Computed values

Ru deposited on Si(110) / r2SCAN meta-GGA / interfacial energy -0.0323 J m⁻²
GdSi deposited on Ga2AsSb(110) / r2SCAN meta-GGA / interfacial energy -0.0135 J m⁻²
ZrN deposited on BeTe(001) / r2SCAN meta-GGA / interfacial energy 1.03 J m⁻²
Y3Si5 on CdS(10-10) / r2SCAN meta-GGA / interfacial energy -0.639 J m⁻²
Hf5Ge3 deposited on SiGe(001) / r2SCAN meta-GGA / interfacial energy 0.819 J m⁻²
K on InGaP2(001) / r2SCAN meta-GGA / interfacial energy -0.119 J m⁻²
TiGe2 deposited on Cd2SeTe(110) / r2SCAN meta-GGA / interfacial energy 0.933 J m⁻²
Ag on ZnSe(110) / r2SCAN meta-GGA / interfacial energy 0.813 J m⁻²
Sc3Si5 on InAs(001) / r2SCAN meta-GGA / interfacial energy 0.130 J m⁻²
YSi deposited on AlAs(001) / r2SCAN meta-GGA / interfacial energy -0.464 J m⁻²
TiAl deposited on AlGaSb2(001) / r2SCAN meta-GGA / interfacial energy 0.828 J m⁻²
Cr on CdSe(0001) / r2SCAN meta-GGA / interfacial energy 1.43 J m⁻²
NiSi2 deposited on ZnTe(110) / r2SCAN meta-GGA / interfacial energy 1.14 J m⁻²
Hf3Ge2 deposited on Ge(110) / r2SCAN meta-GGA / interfacial energy 1.20 J m⁻²
ZrGe2 deposited on CdTe(001) / r2SCAN meta-GGA / interfacial energy 0.280 J m⁻²
La deposited on Si(001) / r2SCAN meta-GGA / interfacial energy -1.81 J m⁻²
CoSi2 deposited on GaP(110) / r2SCAN meta-GGA / interfacial energy 1.42 J m⁻²
Zr deposited on ZnTe(110) / r2SCAN meta-GGA / interfacial energy -0.155 J m⁻²
Ti2AlC deposited on AlSb(110) / r2SCAN meta-GGA / interfacial energy 0.976 J m⁻²
Er3Si5 deposited on AlGaSb2(001) / r2SCAN meta-GGA / interfacial energy 0.363 J m⁻²
Pt on CdSe(000-1) / r2SCAN meta-GGA / interfacial energy 0.778 J m⁻²
Gd3Si5 deposited on CdSe(10-10) / r2SCAN meta-GGA / interfacial energy -0.864 J m⁻²
Cd deposited on CdZnTe2(001) / r2SCAN meta-GGA / interfacial energy 0.445 J m⁻²
Zn deposited on InGaAs2(110) / r2SCAN meta-GGA / interfacial energy 0.644 J m⁻²
Lu deposited on BP(110) / r2SCAN meta-GGA / interfacial energy -1.80 J m⁻²
ScSi deposited on Ge(110) / r2SCAN meta-GGA / interfacial energy 0.226 J m⁻²
Ti5Si3 on Ge(110) / r2SCAN meta-GGA / interfacial energy 1.14 J m⁻²
Er3Si5 deposited on Si(001) / r2SCAN meta-GGA / interfacial energy 0.941 J m⁻²
In deposited on Si(110) / r2SCAN meta-GGA / interfacial energy 0.597 J m⁻²
Gd3Si5 deposited on AlGaAs2(110) / r2SCAN meta-GGA / interfacial energy -0.0437 J m⁻²
Cr3Si deposited on Cd2SeTe(110) / r2SCAN meta-GGA / interfacial energy 2.26 J m⁻²
In deposited on InP(001) / r2SCAN meta-GGA / interfacial energy 0.388 J m⁻²